First-principles data

Mg2CdHgZnS5 (space group Cm)
functional: r2SCAN+D3(BJ)-ATM
remark: doubtful: it includes the strain energy of another functional's geometry
formation energy per atom: -1.10 eV atom⁻¹

ScHfIrRh (space group F-43m)
functional: mBEEF
formation energy per atom: -1.05 eV atom⁻¹